Calculated properties

Au6CdPb (Pmm2, no. 25) by PBEsol -> lowest optical phonon at the zone centre (negative if imaginary) 26.04 cm⁻¹
Sn3SeTe2 (P-3m1, no. 164), -1% [0001] uniaxial strain by PET-OMAD-S (machine-learned potential) -> lowest optical phonon at the zone centre (negative if imaginary) 28.00 cm⁻¹
Hg2Zn4SeTe5 (P3m1, no. 156) by Stillinger-Weber (force field) -> lowest optical phonon at the zone centre (negative if imaginary) 24.10 cm⁻¹
Ta3W3Mo2 (Immm, no. 71) by EAM (force field) -> lowest optical phonon at the zone centre (negative if imaginary) 76.04 cm⁻¹
C22H18O2 (P-1, no. 2), pressurized to 2 GPa by CHGNet 0.3.0+D3(BJ) (machine-learned potential) (remark: doubtful: it relaxed to a cell whose proportions differ from the given one's by over 8%) -> lowest optical phonon at the zone centre (negative if imaginary) 33.90 cm⁻¹
Mg3BN3 (P4/mmm, no. 123), +1.5% biaxial strain in (100), no Poisson relaxation by PET-MAD-S 1.6 (machine-learned potential) -> lowest optical phonon at the zone centre (negative if imaginary) 149.7 cm⁻¹
β-BaCu2S2, +1.5% [110] uniaxial strain by PET-MAD-S 1.6 (machine-learned potential) -> lowest optical phonon at the zone centre (negative if imaginary) 71.69 cm⁻¹
Sc4PdAg3 (P4/mmm) by PET-OMAD-S (machine-learned potential) -> lowest optical phonon at the zone centre (negative if imaginary) 60.96 cm⁻¹
Cd3Zn4SSe6 (Cm, no. 8) by PET-OMat-S (machine-learned potential) -> lowest optical phonon at the zone centre (negative if imaginary) 38.98 cm⁻¹
Ta2P (Pnma, no. 62) by PET-OMat-S (machine-learned potential) -> lowest optical phonon at the zone centre (negative if imaginary) 73.27 cm⁻¹
Co2Al2Cu3 (I4mm, no. 107) by PET-OMat-S (machine-learned potential) -> lowest optical phonon at the zone centre (negative if imaginary) 123.2 cm⁻¹
Lu4SbSe3 (I4/mmm) by HSE06 -> lowest optical phonon at the zone centre (negative if imaginary) 42.58 cm⁻¹
Cs2K3AuO2Te (P-4m2, no. 115) by PBEsol -> lowest optical phonon at the zone centre (negative if imaginary) 23.59 cm⁻¹, mean electronic relative permittivity 3.594, long-wavelength refractive index (mean over directions) 1.896
C16H20S2 (P-1), at 4 GPa by CHGNet 0.3.0+D3(BJ) (machine-learned potential) -> lowest optical phonon at the zone centre (negative if imaginary) -91.97 cm⁻¹
TiCoPtAl (I-4m2, no. 119) by EAM (force field) (remark: doubtful: it relaxed to a cell whose proportions differ from the given one's by over 8%) -> lowest optical phonon at the zone centre (negative if imaginary) 144.3 cm⁻¹
CaZnGa3 (I-4m2, no. 119) by PET-MAD-S 1.6 (machine-learned potential) -> lowest optical phonon at the zone centre (negative if imaginary) 42.83 cm⁻¹
MgNiGa5 (P4/mmm, no. 123) by r2SCAN -> lowest optical phonon at the zone centre (negative if imaginary) 79.06 cm⁻¹
Na2MoOCl5 (I4mm, no. 107) by PET-OMat-S (machine-learned potential) -> lowest optical phonon at the zone centre (negative if imaginary) -54.11 cm⁻¹
PdAgCuSe4 (Imma, no. 74) by MACE-MPA-0 (machine-learned potential) (remark: doubtful: it relaxed to a cell whose proportions differ from the given one's by over 8%) -> lowest optical phonon at the zone centre (negative if imaginary) 53.21 cm⁻¹
Zr5Si2C3 (R-3m, no. 166) by PBEsol -> lowest optical phonon at the zone centre (negative if imaginary) 75.59 cm⁻¹
In2Al4As3P3 (P3m1, no. 156) by PET-OMAD-S+D3(BJ) (machine-learned potential) -> lowest optical phonon at the zone centre (negative if imaginary) 31.23 cm⁻¹
C12H12N2Te2 (P-1, no. 2), pressurized to 4 GPa by rVV10 -> lowest optical phonon at the zone centre (negative if imaginary) 53.69 cm⁻¹
ZrTa3Al2 (Fmm2, no. 42) by PET-OMAD-S (machine-learned potential) -> lowest optical phonon at the zone centre (negative if imaginary) 59.78 cm⁻¹
Cu2Co2TeO6 (C2/m, no. 12) by MACE-MPA-0 (machine-learned potential) -> lowest optical phonon at the zone centre (negative if imaginary) 49.42 cm⁻¹
C4H11NO2 (P2_1/c, no. 14) by rVV10 -> lowest optical phonon at the zone centre (negative if imaginary) 54.31 cm⁻¹
Ca3HfCrO7 (I4mm, no. 107) by MACE-MPA-0 (machine-learned potential) -> lowest optical phonon at the zone centre (negative if imaginary) -92.56 cm⁻¹
Ca3SnO5 (I4/mcm, no. 140) by SevenNet-0 (machine-learned potential) -> lowest optical phonon at the zone centre (negative if imaginary) -166.3 cm⁻¹
urea phase IV (CH4N2O), pressurized to 1 GPa by rVV10 -> lowest optical phonon at the zone centre (negative if imaginary) 96.45 cm⁻¹
Cd3Zn5S6Se2 (P3m1, no. 156) by PET-MAD-S 1.6 (machine-learned potential) -> lowest optical phonon at the zone centre (negative if imaginary) 21.17 cm⁻¹
FeRuAu2O8 (I-4, no. 82) by SevenNet-0 (machine-learned potential) (remark: doubtful: it relaxed to a cell whose proportions differ from the given one's by over 8%) -> lowest optical phonon at the zone centre (negative if imaginary) 48.44 cm⁻¹
WV3P4 (Pm, no. 6) by PET-OMat-S (machine-learned potential) -> lowest optical phonon at the zone centre (negative if imaginary) 147.7 cm⁻¹
TiPt2S3Se3 (P3m1) by rVV10 -> lowest optical phonon at the zone centre (negative if imaginary) 26.85 cm⁻¹